DFT results

With r²SCAN, we obtain for Mg3 N6 U1 Y2 [C2/m, #12] a volume of 12.8 Å³ per atom. With r2SCAN+rVV10, we obtain for Sr2Pd4Bi3Sb [P-4m2] a volume of 24.7 Å³ per atom.